Simulation summary

PBEsol predicts that CeRu2Si2 in No. 139 (-1% (100) biaxial strain) has a density of states N(E) averaged over approximately EF ± 0.2 eV of 1.097 states/eV per atom, a near-EF spin polarization of 9.72 %, a maximum local spin moment of 0.099 μB, a strain energy of 2.208 meV per atom and an average in-plane normal stress (+ tensile, − compressive) of -2.284 GPa. r2SCAN gives Mn2NiZnAl4 in No. 47 a density of states N(E) averaged over approximately EF ± 0.2 eV of 0.384 states/eV per atom, a near-EF spin polarization of -9.38 % and a maximum local spin moment of 3.018 μB. PBE gives W2PtNi in No. 47 (+1.5% (001) biaxial strain) a density of states N(E) averaged over approximately EF ± 0.2 eV of 0.826 states/eV per atom, an average electron speed at the Fermi level of 3.476 10⁵ m/s and an average in-plane normal stress (+ tensile, − compressive) of 8.180 GPa. LDA predicts that InGaPSb in Pm (-1.5% biaxial strain in the (001) plane) has a density of states N(E) averaged over approximately EF ± 0.2 eV of 0.070 states/eV per atom.